Crystal  Case  Theory  Remark  Result
W(110) + (2×1)-O(3-fold hollow) at θ = 1/2  tetrakis(dimethylamido)hafnium adsorbed on a full inhibitor layer of (dimethylamino)trimethylsilane (bound by SiMe3(NMe2) → SiC3H9* + C2H6N*; 1.2 per nm²), less one molecule per cell,, cell footprint 1.70 nm²  transition-state theory on optB88-vdW//r2SCAN+rVV10  not checked against measurements; with estimated vibrations  Arrhenius activation energy of molecular desorption (250 °C) 2.52 eV; log10 of the rate constant of molecular desorption in s⁻¹ (150 °C) -6.0; log10 of the rate constant of molecular desorption in s⁻¹ (250 °C) -0.2; log10 of the rate constant of molecular desorption in s⁻¹ (350 °C) 3.7
TiN(111), with a full layer of O in the places of the next N, and H on one O in three, carrying the product of O-H* + Mo(NMe2)4 → O-Mo(NMe2)3* + HNMe2  H2 adsorbed, 0.93 nm² cell  transition-state theory on r2SCAN+rVV10  not checked against measurements; the precursor's own reaction is doubtful  Arrhenius activation energy of molecular desorption (250 °C) 0.03 eV; log10 of the prefactor of molecular desorption in s⁻¹ (250 °C) 13.2; log10 of the rate constant of molecular desorption in s⁻¹ (150 °C) 12.8; log10 of the rate constant of molecular desorption in s⁻¹ (250 °C) 12.9; log10 of the rate constant of molecular desorption in s⁻¹ (350 °C) 12.9; log10 of the rate constant of molecular desorption in s⁻¹ (450 °C) 12.9
pristine Ru(0001)  H2O adsorbed on a full inhibitor layer of benzenethiol (bound by PhSH → C6H5S* + ½ H2; 1.9 per nm²), cell footprint 1.57 nm²  transition-state theory on optB88-vdW//r2SCAN+rVV10  r2SCAN+rVV10 missed its lab check on layers' densities and losses  Arrhenius activation energy of molecular desorption (250 °C) 0.26 eV; log10 of the rate constant of molecular desorption in s⁻¹ (150 °C) 11.3; log10 of the rate constant of molecular desorption in s⁻¹ (250 °C) 11.9; log10 of the rate constant of molecular desorption in s⁻¹ (350 °C) 12.3; log10 of the rate constant of molecular desorption in s⁻¹ (450 °C) 12.5
pristine Cu(111)  (1-ethyl-1,4-cyclohexadiene)(ethylbenzene)ruthenium adsorbed, cell footprint 1.48 nm²  transition-state theory on rev-vdW-DF2//r2SCAN+rVV10  this method missed its lab check on desorption  Arrhenius activation energy of molecular desorption (250 °C) 0.88 eV; log10 of the rate constant of molecular desorption in s⁻¹ (150 °C) 7.2; log10 of the rate constant of molecular desorption in s⁻¹ (250 °C) 9.3; log10 of the rate constant of molecular desorption in s⁻¹ (350 °C) 10.6; log10 of the rate constant of molecular desorption in s⁻¹ (450 °C) 11.5
α-cristobalite SiO2(101) slab terminated by single silanols at a coverage of 4.9 nm⁻²  MoCl5 adsorbed on a full inhibitor layer of (dimethylamino)trimethylsilane (bound by SiMe3(NMe2) + H* → SiC3H9* + C2H7N; 2.5 per nm²), less one molecule per cell,, cell footprint 1.63 nm²  transition-state theory on rev-vdW-DF2//r2SCAN+rVV10  not checked against measurements; with estimated vibrations  Arrhenius activation energy of molecular desorption (400 °C) 0.54 eV; log10 of the rate constant of molecular desorption in s⁻¹ (250 °C) 11.3; log10 of the rate constant of molecular desorption in s⁻¹ (400 °C) 12.5; log10 of the rate constant of molecular desorption in s⁻¹ (550 °C) 13.2
hydroxylated m-HfO2(-111) (2.3 terminal OH/nm², 2.3 bridging OH/nm²)  HfCl4 adsorbed on a full inhibitor layer of butanethiol (bound by BuSH + OH* → C4H9S* + H2O; 3.8 per nm²), less one molecule per cell,, cell footprint 1.31 nm²  transition-state theory on ωB97M-V//r2SCAN+rVV10  not checked against measurements; with estimated vibrations  Arrhenius activation energy of molecular desorption (250 °C) 2.13 eV; log10 of the rate constant of molecular desorption in s⁻¹ (150 °C) -7.0; log10 of the rate constant of molecular desorption in s⁻¹ (250 °C) -2.1; log10 of the rate constant of molecular desorption in s⁻¹ (350 °C) 1.2
NH2/NH-terminated amorphous Si3N4 (4.3 NH2/nm², 4.3 NH/nm²)  HfCl4 adsorbed on a full inhibitor layer of (3-aminopropyl)triethoxysilane (bound by APTES → SiC9H22NO3* + H*; 1.7 per nm²), cell footprint 1.16 nm²  transition-state theory on ωB97M-V//r2SCAN+rVV10  not checked against measurements; one patch of a glass that a learned potential made; the reference layer relaxed to a lower form; the slab has a lower form; with estimated vibrations  Arrhenius activation energy of molecular desorption (250 °C) 1.94 eV; log10 of the rate constant of molecular desorption in s⁻¹ (150 °C) -6.0; log10 of the rate constant of molecular desorption in s⁻¹ (250 °C) -1.5; log10 of the rate constant of molecular desorption in s⁻¹ (350 °C) 1.4
bare WC(0001), W termination  tricarbonyl(2,3-dimethylbutadiene)ruthenium adsorbed, cell footprint 0.88 nm²  transition-state theory on optB88-vdW//r2SCAN+rVV10  not checked against measurements  Arrhenius activation energy of molecular desorption (250 °C) 4.98 eV; log10 of the rate constant of molecular desorption in s⁻¹ (150 °C) -37.6; log10 of the rate constant of molecular desorption in s⁻¹ (250 °C) -26.3; log10 of the rate constant of molecular desorption in s⁻¹ (350 °C) -18.6; log10 of the rate constant of molecular desorption in s⁻¹ (450 °C) -13.1